Calculated properties

compound	symmetry	case	method	remark	result
Ca$_2$RhF$_8$	C2/m	-	HSE06	-	maximum atom-resolved spin moment 0.652 μB
Cd$_6$TeSe$_5$	P1	-	HSE06	doubtful: it includes the strain energy of another functional's geometry	ΔH$_f$ -0.61 eV per atom
KAgF$_6$	R-3m	Hg replacing Ag (HgAg), 1 of 4 replaced	PBEsol+D3(BJ)	-	total magnetic moment per cell 0.998 μB; maximum atom-resolved spin moment 0.251 μB
FeNi2	P-62m	(10-10) surface, 5.9 Å film	PBEsol	-	surface formation energy 2.45 J m⁻²
MgZr3N	Pm-3m	As substituting for N, 1 in 8	r2SCAN	-	substitutional energy 4.02 eV
MgTaPt$_2$	-	(110) film, ca. 12 Å thick, outermost magnesium exchanged for indium	MS-PBEl	-	work function φ 4.56 eV
La$_9$Ga$_4$	I4/m	(101) facet, t$_{film}$ = 9.3 Å	PBEsol	-	work function φ 2.63 eV
Y4Mn3Re3Ni2Si8	I-42m	-	SevenNet-l3i5 (machine-learned potential)	-	volume per atom 16.3 Å^3/atom